Q: What does HISS give for amorphous InGaZnO$_{4}$ with one O atom replaced by N (fourfold O site in the pristine host, with Ga at 2.02 Å and In at 2.11, 2.16 and 2.29 Å) (remark: a learned potential made the glass; not checked against measurements, and a related check on crystals missed; a single hole may be bound too weakly; one site in one model; includes a lasting rearrangement of the glass)?
A: The donor ionization energy (+/0) is 1.21 eV and the transition level ε(+/0) measured from the VBM is 2.34 eV.

Task: estimate the optB88-vdW//r2SCAN+rVV10 result for tetrakis(dimethylamido)hafnium adsorbed on a full inhibitor layer of 3-hexyne (bound by hexyne + H* → C6H11*; 2.7 per nm²) on amorphous TiO2 with 4.1 OH per nm² (1.46 nm² cell) (remark: not checked against measurements; one patch of a glass that a learned potential made).
Answer: adsorption energy for molecular (undissociated) adsorption, negative if favourable -0.94 eV

Task: estimate the ωB97M-V//ωB97X-D3(BJ) result for gaseous Nb(NMe2)3⁻ (anion of: tris(dimethylamido)niobium) (remark: a ground state's spin is unsure).
Answer: multiplicity of the most stable spin state 4

Task: estimate the RPBE-D3//r2SCAN+rVV10 result for MoF$_{6}$ on the chlorinated (-111) surface of monoclinic HfO$_{2}$, carrying 2.3 terminal and 6.9 bridging Cl per nm² (adsorbed as the whole molecule, 0.76 per square nanometre) (remark: not checked against measurements).
Answer: adsorption energy (negative if bound) -0.30 eV

Q: What does PBEsol on HSE06 geometries give for a Mn substitutional on Si (Mn$_{Si}$) in 4H-carborundum (4H polytype, charge -2, spin 5/2, on the hexagonal site of Si, about C3v symmetry, nucleus: Si with 4 C at 1.82 to 1.90 Å, 3.08 Å from the atom with the most spin, mean of 9 alike)?
A: The Voronoi atomic spin population ρ is 0.034 electrons.

Task: estimate the a mean-field microkinetic model on optB88-vdW//rev-vdW-DF2 (worse than guessing on published processes) result for thermal RuSi ALD with RuF5 in the first half-cycle and SiH3CH3 in the second on the Ru/Si-terminated RuSi(110) substrate (CsCl structure type) (doses: 10 Pa for 2 s then 100 Pa for 10 s, with 5 s purges) (remark: this model missed its lab check; some by-products' volatility is assumed; saturation is unsure, as dense layers rebuild the surface; self-limited growth, off the film's composition, with solid C favoured; may be a numerical spike).
Answer: net areal density of Ru atoms added per cycle at 100 °C 1.2 atoms/nm² and net areal density of Si atoms added per cycle at 100 °C 0.00 atoms/nm²

Q: What does HSE06 ΔSCF on r2SCAN geometries give for Zr on Si's site next to interstitial H in alpha-quartz SiO2 (P3221) (charge -1, atom: Zr with 1 H at 1.92 Å and 4 O at 1.96 to 2.00 Å, part of the defect) (remark: such values missed their lab check, which had only other elements)?
A: The Zr 3d XPS chemical shift vs. Zr on the Si site (q = 0) is -1.78 eV.

Q: What does PBEsol on HSE06 geometries give for Si on N's site in β-Si3N4 (P63/m) (charge +2, spin 1/2, on the N site with 3 Si at a mean 1.73 Å, about C1 symmetry, nucleus: Si with 3 N at 1.68 to 1.70 Å and 1 Si at 2.33 Å, 2.33 Å from the atom with the most spin) (remark: the isotropic part lacks core polarization)?
A: The ²⁹Si a$_{iso}$ is -73.2 MHz and the anisotropic ²⁹Si hyperfine constant b (A∥ = a + 2b) is -15.9 MHz.

Task: estimate the LAK on r2SCAN geometries result for a Zn atom (with a share of the trapped electrons; neighbours O at 1.95, 2.05 and 2.16 Å; nearest metal Ga at 2.39 Å; 3.61 Å from the defect) at an O vacancy holding one H (charge -1; as H on metal; the missing O was bonded to 1 Ga and 2 Zn; nearest metals Zn at 1.6 Å, Zn at 1.9 Å, Ga at 2.0 Å, Zn at 2.9 Å and Ga at 3.3 Å) in amorphous phase of In-Ga-Zn-O with 1:1:2 cation stoichiometry (remark: such values missed their lab check; a learned potential made the glass; it may ionize in a larger cell; metals trap two of the electrons, and in HSE06 such forms are almost never as stable as charge +1).
Answer: ⁶⁷Zn quadrupolar coupling constant C_Q 25.4 MHz and quadrupolar asymmetry 0.82

Task: estimate the ωB97M-V/C-PCM//B3LYP-D4 result for the aqueous cleavage of the Ge-N bond of Ge(OH)3-NHGeH3 (a cluster model of germanium oxynitride) by acid hydrolysis with H3O⁺ (3 added explicit waters, c(etchant) = 1 mol/L, along the associative path) (remark: this method missed its lab check).
Answer: maximum Gibbs energy rise from the reactants or any minimum to a later transition state at 25 °C 54.5 kJ/mol and log10(k$_{Eyring}$/s⁻¹) per bond at 25 °C with 1 mol/L etchant 3.3

Q: What does LAK give for Os$_{2}$Hf (P6$_{3}$/mmc, #194) (geometry optimized at the r²SCAN level)?
A: The areal ballistic conductance for transport normal to the (0001) plane is 0.607 ×10¹⁵ S/m², the areal ballistic conductance for transport normal to the (10-10) plane is 0.392 ×10¹⁵ S/m², the areal ballistic conductance for transport normal to the (11-20) plane is 0.396 ×10¹⁵ S/m² and the areal ballistic conductance for transport normal to the (10-11) plane is 0.463 ×10¹⁵ S/m².

Task: estimate the r2SCAN meta-GGA result for polar orthorhombic (Pca21) HfO2 with Y on 3.12% of the cation sites, Gd on 3.12% of the cation sites and compensating vacancies on 1.56% of the O sites (stress-free, one quasi-random Hf30YGdO63 cell, single domain, axis 1 the long one and 3 along the polarization as counted from fluorite) (remark: not checked against measurements).
Answer: elastic constant C$_{11}$ 364 GPa, elastic constant C$_{22}$ 393 GPa, elastic constant C$_{33}$ 391 GPa, elastic constant C$_{23}$ 127 GPa, elastic constant C$_{13}$ 109 GPa and elastic constant C$_{12}$ 141 GPa

Q: What does LAK on r2SCAN geometries give for a metal with a share of the trapped electrons at an O vacancy holding one H (charge -1; with two electrons trapped on metals) in amorphous phase of In-Ga-Zn-O with 3:2:1 cation stoichiometry (remark: such values missed their lab check, which had only other elements; a learned potential made the glass; most sites may ionize in a larger cell; some sites include a lasting rearrangement of the glass; most sites are probably less stable than at charge +1)?
A: The mean magnitude of the ¹¹⁵In quadrupolar coupling constant C_Q over 9 sites where that atom is In is 274 MHz, the min. absolute ¹¹⁵In QCC (C_Q, 9 In sites) is 125 MHz, the highest absolute value of C_Q(¹¹⁵In) across 9 sites occupied by indium is 429 MHz and the 1σ width of the distribution of indium-115 quadrupolar coupling (C_Q) magnitudes over 9 In sites is 103 MHz.

Task: estimate the scalar-relativistic r2SCAN result for an isolated pair of neutral Zr and I atoms (lowest electronic state found, classical scattering by the repulsive part of the potential, Zr striking I at rest, by laboratory energy) (remark: not checked against measurements).
Answer: S$_{n}$(E = 172 eV) 485 eV Å², S$_{n}$(E = 516 eV) 892 eV Å², S$_{n}$(E = 1719 eV) 1600 eV Å² and S$_{n}$(E = 5157 eV) 2570 eV Å²

Q: What does r2SCAN-D4//ωB97X-D3(BJ) give for the gas-phase dissociative ionization e⁻ + Hf(vinyl)Cl3 → Hf(vinyl)Cl2 + Cl⁺ + 2 e⁻ (remark: not checked against measurements)?
A: The thermodynamic threshold (T = 0 K) is 18.27 eV.

Task: estimate the r2SCAN-D4//ωB97X-D3(BJ) result for the gas-phase dissociation GeClBr → GeCl + Br (remark: not checked against measurements).
Answer: bond dissociation energy (BDE) at 0 K 3.56 eV

Q: What does ωB97M-V/SMD//B3LYP-D4 give for the breaking of the Ge-O bond in a cluster model of SiGe oxide, GeF$_{3}$-OSiH$_{3}$, on reaction with HF in the aqueous phase (3 added explicit waters, c(etchant) = 1 mol/L, along the associative path) (remark: this method missed its lab check)?
A: The ΔG‡ component at 25 °C from the electronic energy in vacuum is 3.2 kJ/mol, the solvation contribution to the Gibbs free energy of activation (implicit solvent, 25 °C) is 46.3 kJ/mol, the ZPE contribution to ΔG‡ at 25 °C is -3.2 kJ/mol, the thermal enthalpy correction to ΔG‡ (excluding ZPE) at 25 °C is -0.8 kJ/mol and the entropic contribution (−TΔS‡) to the Gibbs free energy of activation at 25 °C is -0.7 kJ/mol.

Task: estimate the B2GP-PLYP-D3(BJ)//ωB97X-D3(BJ) result for the gas-phase ion-pair formation e⁻ + GeMeF → GeMe⁺ + F⁻ + e⁻ (remark: not checked against measurements).
Answer: thermodynamic threshold (T = 0 K) 9.03 eV

Q: What does harmonic transition-state theory on r2SCAN+rVV10//rev-vdW-DF2 give for the reaction SiH2N(C(CH3)(NCH(CH3)2))(CH(CH3)2)* → SiHN(C(CH3)(NCH(CH3)2))(CH(CH3)2)* + H* on Si-terminated NiSi2(111) (remark: the same calculation in rev-vdW-DF2 missed its lab check on barriers)?
A: The log₁₀ of the forward rate constant k$_{f}$ (s⁻¹) at 200 °C is 6.5, the log₁₀ of the forward rate constant k$_{f}$ (s⁻¹) at 300 °C is 7.7, the log₁₀ of the forward rate constant k$_{f}$ (s⁻¹) at 400 °C is 8.6 and the log10 k$_{b}$ (s⁻¹ per site, unit coverages) at 300 °C is 7.2.

Task: estimate the HSE06 on r2SCAN geometries result for a Zn atom (bonded to 4 O at 1.91 to 1.97 Å) in amorphous In-Zn mixed oxide with a molar In-to-Zn ratio of 1:1 (sample 4, generated by quenching, no defect introduced) (remark: such values missed their lab check; a learned potential made the glass).
Answer: ⁶⁷Zn quadrupolar coupling constant C_Q 24.4 MHz

Task: estimate the ωB97X-D3(BJ) result for gaseous CaS (name: calcium monosulfide).
Answer: ZPVE 0.032 eV and harmonic vibrational frequency 520 cm⁻¹

Task: estimate the PBE0-D3(BJ)//ωB97X-D3(BJ) result for gaseous 1,4-C6H4(NH2)2 (name: 1,4-diaminobenzene).
Answer: VIE 7.01 eV and adiabatic IP 6.48 eV

Q: What does RPBE//r2SCAN+rVV10 give for the reaction InBr3* → In vacancy + InBr3(g) at a top In atom (originally bonded to 3 O and 3 F) on bixbyite-structure In$_{2}$O$_{3}$(111) fluorinated to 3.4 F per nm² (periodic surface cell, 1.78 nm² in area) (remark: not checked against measurements; a state may be metastable)?
A: The energy required for desorption of the etch product is 2.21 eV.

Task: estimate the r2SCAN + T-matrix and Boltzmann transport result for a P substitutional on O (P$_{O}$) in MgO (magnesium monoxide) (neutral charge state, 1 unpaired electron, defect concentration 1 × 10²⁰ cm⁻³) (remark: this method missed its lab check; leaves out scattering by the defect's spin or reorientation; the change in the bonds probably reaches beyond the atoms calculated).
Answer: lattice thermal conductivity κ$_{L}$ at 300 K in the mass-only approximation for defect scattering 51.4 W/(m·K) and phonon thermal conductivity at 300 K with defect-induced force-constant changes but no mass difference 33.1 W/(m·K)

Task: estimate the RPBE//rev-vdW-DF2 result for RhCp adsorbed on Rh(111) precovered with 7.9 CO per nm² (slab area 1.01 × 10⁻¹⁴ cm² per cell) (remark: the same calculation in rev-vdW-DF2 missed its lab check on clean surfaces).
Answer: formation energy (reference species: Rh(s), CH$_{4}$(g), H$_{2}$(g)) 6.66 eV and weakening of adsorption relative to the clean surface (positive if weaker) 0.44 eV

Q: What does RPBE + Boltzmann transport with electron-phonon scattering give for TiAl3-type Pd$_{3}$Ta (remark: the same calculation in r2SCAN missed its lab check)?
A: The a-axis phonon-limited resistivity at 295 K is 9.69 μΩ·cm, the c-axis phonon-limited resistivity at 295 K is 14.1 μΩ·cm, the resistivity due to phonon scattering at T = 295 K (1/σ$_{avg}$, with σ averaged over directions) is 10.8 μΩ·cm and the phonon-limited electron mean free path at 295 K, calculated as ρλ divided by the phonon-limited resistivity is 14.1 nm.

Q: What does r2SCAN molecular dynamics give for one impact of a neutral 6.8 eV Xe atom on clean Pt(111) (incident at 30° from the normal, on a line that passes 0.53 Å from Pt at the top and 0.58 Å from Pt 2.3 Å below the top, slab at 0 K) (remark: not checked against measurements; one trajectory, not a mean)?
A: The final translational energy E$_{f}$ of scattered Xe is 1.81 eV, the final-to-initial energy ratio of scattered Xe is 26.6 %, the θ$_{out}$ of reflected Xe w.r.t. the surface normal is 29 deg and the scattering angle of reflected Xe relative to the incident direction is 126 deg.

Q: What does harmonic transition-state theory on rev-vdW-DF2 give for the reaction Al(CH$_{3}$)$_{3}$Cl* + CoCl* → Al(CH$_{3}$)$_{2}$Cl* + Co(CH$_{3}$)Cl* on the Al/Co-terminated CoAl(110) surface (remark: this method missed its lab check on barriers; the program warned about an electronic state; the path may rise further; only an estimate, as no saddle converged)?
A: The log10 of the forward reaction rate per site in s⁻¹ at unit coverages and 200 °C is 4.0, the log10 of the forward reaction rate per site in s⁻¹ at unit coverages and 300 °C is 5.4, the log10 of the forward reaction rate per site in s⁻¹ at unit coverages and 400 °C is 6.4 and the log10 k$_{b}$ (s⁻¹ per site, unit coverages) at 300 °C is 1.8.

Q: What does LAK give for Be$_{5}$Zr (P6/mmm, #191) (geometry optimized at the r²SCAN level)?
A: The average carrier speed at the Fermi level is 5.23 ×10⁵ m/s.

Task: estimate the r2SCAN+rVV10 result for a surface Mo atom (bonded to H and 10 Mo, and to 3 C of the adsorbate; 0.2 Å above the adsorbate-free surface's top heavy atom) beside reacted Mo(C6H6)2 (split into C12H11Mo (on Mo) and H (on Mo)) on clean Mo(110) (at a coverage of 0.89/nm²) (remark: other products may be lower).
Answer: d_Mo-H 1.86 Å, minimum Mo–Mo bond length 2.68 Å, largest bond length d(Mo–Mo) 3.24 Å, shortest Mo–C bond length to the adsorbate 2.17 Å and length of the longest molybdenum–carbon bond to the adsorbed species 2.52 Å

Q: What does r2SCAN meta-GGA give for w-Al$_{0.75}$Sc$_{0.25}$N:Y with Y at 4.17% of cation sites (fully relaxed, one Al$_{34}$Sc$_{12}$Y$_{2}$N$_{48}$ SQS, uniform switching through the layered hexagonal (P6_3/mmc) structure) (remark: not checked against measurements)?
A: The ΔE$_{sw}$ (switching barrier) is 140.7 meV per formula unit and the energy of the switched state referenced to the as-built state, dopants staying on the same sites is 7.3 meV per formula unit.

Task: estimate the optB88-vdW//rev-vdW-DF2 result for SiH$_{2}$I$_{2}$(ads) → SiHI$_{2}$(ads) + H(ads) on MoSi$_{2}$(112) (tetragonal, Si termination, O precoverage 12.1 nm⁻²) (slab area 1.24 × 10⁻¹⁴ cm² per cell) (remark: not checked against measurements; the surface itself rearranges; the layer has a lower arrangement that the search missed; may include a further rebuilding of the surface).
Answer: energy change of the surface reaction, each species adsorbed on its own -0.29 eV